Calculated properties

Compound	Symmetry	Case	Method	Remark	Result
zincblende BP	-	Mo at an interstitial site (Mo_{i})	DD-RSH-CAM	a lower state may be missing; this method missed its lab check on levels	FWHM at room temperature of the luminescence from electron capture by a centre of charge +1 0.22 eV
reaction Ir(MeCp)(cod)* → Ir(cyclo[CCH2CH2CHCHCH2CH2CH])(MeCp)* + H* on Ir(111) precovered with 5.6 NH per nm²	-	1.61 nm² cell, cod: 1,5-cyclooctadiene	harmonic transition-state theory on optB88-vdW//rev-vdW-DF2	the same calculation in rev-vdW-DF2 missed its lab check on clean surfaces' barriers; the layer has a lower arrangement that the search missed; the search may have missed a lower arrangement of the layer; may be too fast, as any rise to the separated fragments isn't counted	log10 of the forward rate constant in s⁻¹ at 200 °C 1.7; log10 of the forward rate constant in s⁻¹ at 300 °C 3.7; log10 of the forward rate constant in s⁻¹ at 400 °C 5.1
bare NiSi(010), in the setting Pnma, whose b is the shortest axis	-	Al atom (in CH3AlCl; bonded to C and Cl, and to Ni and Si of the surface) of reacted AlMe2Cl (split into CH3AlCl (on Ni and Si) and CH3 (on Si)), coverage 0.89 per nm²	r2SCAN on r2SCAN+rVV10 geometries	the thin slab distorts; the surface is metastable, as it has a lower form; other products may be lower	ground-state QTAIM charge of Al 2.11 e; final-state Bader charge of Al, including the core-hole charge 1.24 e; screening electrons gained by the adsorbate with the core hole (Bader count, which overstates charge transfer) 1.61
Si(001)-(2×1)-H surface with SB steps (rebonded)	-	reaction SiCl4(g) + H* → SiCl3* + HCl(g) (exchange with a surface group; the two bonds swap partners) at a surface Si atom that is rebonded to a step, 4.73 nm² supercell	RPBE//r2SCAN+rVV10	not checked against measurements	adsorption energy before reaction, E(adsorbed) − E(separated) 0.26 eV; reaction energy ΔE, separated reactants → separated products 0.75 eV; reaction energy ΔE, separated reactants → adsorbed products (before desorption) 0.96 eV; desorption energy of the gas-phase product -0.21 eV
MoC	P-6m2, #187	Co diffusion by exchange with a vacancy, on the Mo sublattice, in a pair with one Mo vacancy	RPBE on r2SCAN geometries	not checked against measurements; activation energies built on it missed their lab check	barrier to migration parallel to the (001) plane 2.69 eV; E_m (3D), upper bound 3.16 eV; highest transition-state energy among the impurity hops, referenced to the ground-state impurity–vacancy complex 2.09 eV
*MoO(OH)Br2 + *H → *MoOBr2 + *H2O on Mo(321)	-	-	harmonic transition-state theory on r2SCAN+rVV10//rev-vdW-DF2	the same calculation in rev-vdW-DF2 missed its lab check on barriers; only an estimate, as no saddle converged; further bonds break past the saddle	log10(k_f/s⁻¹) at 200 °C, per site at unit coverages -1.5; log10(k_f/s⁻¹) at 300 °C, per site at unit coverages 1.3; log10(k_f/s⁻¹) at 400 °C, per site at unit coverages 3.3
bare (100)-oriented MgO substrate	-	etch step COF2(g) → COF (on 1 Mg and 1 O) + F (on 2 Mg) (COF2 breaking its C-F bond), cell area 1.41 nm²	r2SCAN+rVV10	not checked against measurements; a lower path may exist; the path starts from an adduct; the saddle covers only a later part of the step; the saddle may be that of another motion	energy barrier measured from the path's initial state 0.76 eV; transition-state energy relative to the separated reactants -0.78 eV
4H-SiC	-	C interstitial (C_{i}), 4H, q = -1, Cs symmetry	HSE06 at r2SCAN's lattice	-	C-C bond distance at the defect site 1.428 Å
acetylacetone (enol) adsorbed on α-cristobalite SiO2(101) with 4.9 single silanols per nm²	-	coverage 0.61 per nm², intact	rev-vdW-DF2//r2SCAN+rVV10	the same calculation in r2SCAN+rVV10 missed its lab check	binding energy to the surface (negative if bound) -0.94 eV
Σ37 (610)[001] symmetric tilt grain boundary in fcc Cu	-	-	DFT-PBEsol	not checked against measurements	W_sep (work of separation) 2.95 J/m^2
aqueous half-reaction [Ce(C3H3O4)(OH)(H2O)6]²⁺ + H2O + e⁻ ⇌ [Ce(C3H2O4)(H2O)8]⁺	-	ligand, in any protonation state: malonate	ωB97M-V/SMD//B3LYP-D4 with 12 explicit outer waters	the method's mean absolute error on like measurements is 0.19 V	standard electrode potential relative to the standard hydrogen electrode (SHE) 1.75 V
H/Ru(0001) with 11.9 H atoms nm⁻² adsorbed on the originally clean surface	-	removal of one surface atom as Ru(g), 0.76 nm² supercell	r2SCAN+rVV10	not checked against measurements; an upper bound	minimum removal energy over the sites sampled, any ligands coming from the surface 8.39 eV
O-site H (H_O) in a low-density amorphous InGaZnO4 model (5.53 g/cm³)	-	no. of sampled sites that can trap electrons: 24, Fermi level position: CBM	hybrid DFT (HSE06)	a learned potential made the glass; not checked against measurements	proportion of sites with a stable charge of +1 96 %; proportion of sites with a stable charge of -1 4 %
WCl on the (110) surface of tungsten	-	-	rev-vdW-DF2	some starts fell apart, so it may be short-lived	shortest bond from adsorbate W to surface W 2.51 Å; adsorbate W–Cl bond length 2.29 Å
gas-phase dissociation AsH2(NHtBu)⁺ → AsH(NHtBu) + H⁺	-	-	ωB97M-V//ωB97X-D3(BJ)	not checked against measurements; the ion is at best metastable	ΔE_diss(0 K) 8.37 eV
OSG (SiCOH) with one methyl group per three Si atoms (modeled as Si30C10O55H30)	-	reaction Si-O + HCl → Si-Cl + H-O of one molecule with one Si-O bond, minimum from a search over such bonds	r2SCAN+rVV10	this method missed its lab check on reaction energies; the glass is a bond-switching model	overall reaction energy from the free gas molecule and guest-free glass to the product (negative if downhill) -0.39 eV